Calculated properties

Q: What does r²SCAN with a full core hole give for an O atom (neighbours Ga at 1.93 Å (which has 4 O), In at 2.22 Å (6 O), Zn at 2.22 Å (4 O), In at 2.34 Å (6 O); 3.91 Å from the defect) at an O vacancy (charge +2; the missing O was bonded to 1 In and 2 Ga; nearest metals In at 1.9 Å, Ga at 2.5 Å, Ga at 2.6 Å, Ga at 3.0 Å and Ga at 3.3 Å) in amorphous indium gallium zinc oxide with an atomic ratio of In:Ga:Zn = 2:3:1 (remark: such values missed their lab check; a learned potential made the glass)?
A: The shift of the onset of the O K-edge absorption (relative to the same atom without the defect) is 0.96 eV and the shift of the centroid of the O K-edge absorption (relative to the same atom without the defect) is -0.41 eV.